Calculations on Ti substituting for Ta in rock-salt TaC in Fm-3m (1 in 27) with r²SCAN yield a near-Fermi-level density of states (DOS, window half-width ≈ 0.4 eV) of 0.279 states/eV per atom. Calculations on substitutional Co on the Cu site (CoCu) in AgCu4 in C2/m (substituted fraction x = 1/24) with r2SCAN+rVV10 yield a near-Fermi-level density of states (DOS, window half-width ≈ 0.4 eV) of 0.286 states/eV per atom, a DOS spin polarization near EF of -5.68 %, a total spin magnetic moment of the cell of 1.932 μB and a largest atomic spin magnetic moment of 1.947 μB.